First-principles data

aqueous cleavage of the Ge-Si bond of GeH2-Si on an edge of a ten-atom cage cut from silicon and capped with H, as on a (100) face, with Si elsewhere (a cluster model of SiGe) by OH⁻, 3 further explicit waters, etchant at 1 mol/L, direct path with no adduct by ωB97M-V/SMD//B3LYP-D4 (remark: this method missed its lab check; no saddle was found, so a constrained structure stands in for it) -> electronic energy of the first transition state relative to the separated reactants (Ge-O forms, Ge-Si breaks and H transfer) 24.8 kJ/mol
cleavage of the Nb–O bond by HCl in water for the NbO(OH)2-ONbO(OH)2 cluster model of Nb2O5, 3 further explicit waters, etchant at 1 mol/L, its parts already together, a path on which the metal first binds the new group by ωB97M-V/SMD//B3LYP-D4 (remark: this method missed its lab check; includes the metal's uptake of water; the metal may hold too few waters; forms with a further bridge, which can be much lower, were left out) -> electronic energy of the first transition state relative to the separated reactants (Nb-Cl forms) -98.7 kJ/mol, electronic energy of the intermediate relative to the separated reactants (with the bond whole and a new group other than water on the metal) -130.5 kJ/mol, electronic energy of the second transition state relative to the separated reactants (Nb-O breaks) -86.9 kJ/mol, electronic energy of the product complex relative to the separated reactants -96.9 kJ/mol